First-principles data

A Zn atom (bonded to 4 O at 1.91 to 2.09 Å) in low-density a-InGaZnO4 (ρ = 5.24 g/cm³) (pristine structure from quench run 1) was studied in LAK on r2SCAN geometries (remark: such values missed their lab check; a learned potential made the glass), where its quadrupole coupling C_Q of ⁶⁷Zn equals -16.8 MHz.